{"formula": "Ba2BiSb", "sg": "Amm2", "xc": "r²SCAN+rVV10", "per-atom electron population of the occupied Sb(5s) states": 1.8, "occupied Sb 5s band center relative to the Fermi level [eV]": -8.81, "per-atom electron population of the occupied Sb(5p) states": 4.4, "occupied Sb 5p band center relative to the Fermi level [eV]": -1.99}